Q: What does DFT (PBEsol) give for PbSe₄Sr₃ [P4/mmm, No. 123] (-1% biaxial strain in the (001) plane)?
A: The computed direct gap E_g,dir is 1.133 eV.